1. AlHI2 adsorbed on Al-terminated Al3Ti(110): rev-vdW-DF2 (remark: this method missed its lab check on binding energies) harmonic free energy of adsorption at 10 Pa (200 °C) -0.96 eV, harmonic free energy of adsorption at 10 Pa (300 °C) -0.69 eV, harmonic free energy of adsorption at 10 Pa (400 °C) -0.42 eV
2. adsorbed HN(CH$_{3}$)$_{2}$ on the silicon-terminated (210) surface of TiSi (indexed with b < c < a): RPBE//rev-vdW-DF2 (remark: the same calculation in rev-vdW-DF2 missed its lab check on binding energies) harmonic free energy of adsorption at 10 Pa (200 °C) 0.67 eV, harmonic free energy of adsorption at 10 Pa (300 °C) 0.92 eV, harmonic free energy of adsorption at 10 Pa (400 °C) 1.17 eV
3. C(CHCH$_{3}$)CHCHCHCH ring adsorbed on Ru(10$\bar{1}$1): RPBE//rev-vdW-DF2 (remark: the same calculation in rev-vdW-DF2 missed its lab check on binding energies) harmonic free energy of adsorption at 10 Pa (200 °C) -0.51 eV, harmonic free energy of adsorption at 10 Pa (300 °C) -0.21 eV, harmonic free energy of adsorption at 10 Pa (400 °C) 0.10 eV
4. MoOCl$_{2}$* on Si-terminated Mo$_{5}$Si$_{3}$(110): RPBE//rev-vdW-DF2 (remark: the same calculation in rev-vdW-DF2 missed its lab check on binding energies) harmonic free energy of adsorption at 10 Pa (200 °C) -0.69 eV, harmonic free energy of adsorption at 10 Pa (300 °C) -0.37 eV, harmonic free energy of adsorption at 10 Pa (400 °C) -0.06 eV